When a surface O atom (bonded to Si, and to Si of the adsorbate; 0.1 Å above the adsorbate-free surface's top heavy atom) beside the adsorbed product of the step O-SiH2(NEt2)* + N2O → O-SiH(NEt2)(OH)* + N2 (earlier: SiH2(NEt2)2 binds at O-H and loses NEt2 as HNEt2) on (101) surface of α-cristobalite SiO2 with a single-silanol density of 4.9 nm⁻² (surface coverage 0.61 nm⁻²) is calculated with r2SCAN+rVV10 (remark: the product may have lower forms), the d(O–Si) is 1.60 Å and the bond length between surface O and adsorbate Si is 1.62 Å.